First-principles data

Within PET-OMat-S (machine-learned potential), Fe$_{2}$CaP$_{2}$ in I4/mmm, #139 is found to have a lowest Γ-point phonon frequency excluding acoustic modes (imaginary reported as negative) of 193.1 1/cm.

Within LDA, CuCrS2 in R3m (+3% biaxial strain in the (0001) plane) is found to have a lowest Γ-point phonon frequency excluding acoustic modes (imaginary reported as negative) of 81.84 1/cm.

Within LDA, hexagonal MoTe$_{2}$ (-1% biaxial strain in the (0001) plane) is found to have a lowest Γ-point phonon frequency excluding acoustic modes (imaginary reported as negative) of 26.32 1/cm.

Mg2TiB6 in C2/m was studied in MACE-MPA-0 (machine-learned potential), where its lowest Γ-point phonon frequency excluding acoustic modes (imaginary reported as negative) equals 208.1 1/cm.

InBPAs in Pmm2, #25 was studied in PET-OMAD-S (machine-learned potential), where its lowest Γ-point phonon frequency excluding acoustic modes (imaginary reported as negative) equals 95.61 1/cm.

Within GGA-PBE, Cu$_{2}$Pt in P$\bar{3}$m1, #164 (+1.5% biaxial strain in the (0001) plane, other dimensions held) is found to have a lowest Γ-point phonon frequency excluding acoustic modes (imaginary reported as negative) of 75.56 1/cm.

Within GGA-PBEsol, Ga$_{3}$PAsSb in Imm2, #44 is found to have a lowest Γ-point phonon frequency excluding acoustic modes (imaginary reported as negative) of 56.49 1/cm.

SnSi$_{2}$Ge$_{3}$ in Imm2, #44 (+1% uniaxial strain along [001]) was studied in GFN1-xTB (tight binding), where its lowest Γ-point phonon frequency excluding acoustic modes (imaginary reported as negative) equals 52.09 1/cm.

HfZrTi2O8 in P-4m2 (-0.8% biaxial strain in the (110) plane) was studied in GGA-PBEsol, where its lowest Γ-point phonon frequency excluding acoustic modes (imaginary reported as negative) equals -128.6 1/cm, its average high-frequency dielectric constant equals 5.512 and its mean long-wavelength refractive index equals 2.348.

Within PET-OMat-S (machine-learned potential), SrCN2 in R-3m is found to have a lowest Γ-point phonon frequency excluding acoustic modes (imaginary reported as negative) of -672.9 1/cm.

Within PET-OMAD-S+D3(BJ) (machine-learned potential), ordered AlAs$_{0.5}$Sb$_{0.5}$ in P3m1, #156 (+1% uniaxial strain along [1-100]) is found to have a lowest Γ-point phonon frequency excluding acoustic modes (imaginary reported as negative) of 38.58 1/cm.

Within GGA-PBE, cubic K$_{3}$Sb (at 3 GPa) is found to have a lowest Γ-point phonon frequency excluding acoustic modes (imaginary reported as negative) of 83.31 1/cm.

Si-III (+3% biaxial strain in the (001) plane, other dimensions held) was studied in EDIP (force field), where its lowest Γ-point phonon frequency excluding acoustic modes (imaginary reported as negative) equals 100.3 1/cm.

Ni2Zn2SbAs in P4mm (-1% uniaxial strain along [001]) was studied in PET-OMat-S (machine-learned potential), where its lowest Γ-point phonon frequency excluding acoustic modes (imaginary reported as negative) equals 83.17 1/cm.

Within GFN1-xTB (tight binding), AlB3N2P2 in P-6m2 is found to have a lowest Γ-point phonon frequency excluding acoustic modes (imaginary reported as negative) of -225.9 1/cm.

Within PET-MAD-S 1.6 (machine-learned potential), a two-dimensional (2D) nanosheet of MoTaSe$_{4}$ (+1.5% uniaxial strain in its plane, at right angles to a shortest lattice vector) is found to have a lowest Γ-point phonon frequency excluding acoustic modes (imaginary reported as negative) of 90.70 1/cm.

Within BLYP, RuZrN$_{2}$ in R$\bar{3}$m, #166 (+2.4% shear strain between [0001] and [1-100]) is found to have a lowest Γ-point phonon frequency excluding acoustic modes (imaginary reported as negative) of -33.93 1/cm.

LuCsSeTe in Pmm2, #25 was studied in PET-MAD-S 1.6 (machine-learned potential), where its lowest Γ-point phonon frequency excluding acoustic modes (imaginary reported as negative) equals 25.24 1/cm.

PtPdGeSi in Pm was studied in PET-OMAD-S (machine-learned potential), where its lowest Γ-point phonon frequency excluding acoustic modes (imaginary reported as negative) equals 58.60 1/cm.

PbZnPSb in Pmm2, #25 was studied in GGA-PBE, where its lowest Γ-point phonon frequency excluding acoustic modes (imaginary reported as negative) equals -78.52 1/cm.

ordered PbS$_{0.75}$Se$_{0.25}$ in Cmmm, #65 (+3% biaxial strain in the (001) plane) was studied in GGA-PBE, where its lowest Γ-point phonon frequency excluding acoustic modes (imaginary reported as negative) equals -70.17 1/cm.

ZnO (+1.6% uniaxial strain along [1-100], other dimensions held) was studied in Tersoff (force field), where its lowest Γ-point phonon frequency excluding acoustic modes (imaginary reported as negative) equals 132.6 1/cm.

Within GGA-PBEsol, ordered Cd$_{0.75}$Mg$_{0.25}$Se in P$\bar{4}$3m, #215 is found to have a lowest Γ-point phonon frequency excluding acoustic modes (imaginary reported as negative) of 40.78 1/cm.

MoAl$_{2}$ in Fm$\bar{3}$m, #225 was studied in GGA-PBEsol, where its lowest Γ-point phonon frequency excluding acoustic modes (imaginary reported as negative) equals 266.6 1/cm.